DFT results

Formula  System  Method  Remark  Intrinsic activation energy (relative to the adsorbed reactant) [eV]  Reverse activation barrier, Ea,rev [eV]  Highest overall barrier between any state and a later state on the energy profile [eV]
amorphous SiO2 with 4.1 F per nm²  etch step (*O)3SiF + Cl(g) → (*O)2SiClF + *O• (Cl• breaking the Si-O back bond, from the Si side), at a site where one Si atom starts bonded to F at 1.56, O at 1.61, O at 1.62, O at 1.63 Å, 1.45 nm² cell  RPBE//r2SCAN+rVV10  r2SCAN+rVV10 missed its lab check on barriers; one patch of a glass that a learned potential made; one site of one small amorphous model; semilocal DFT tends to lower or remove radicals' barriers; the surface is metastable, as it has a lower form  0.75  0.44  1.01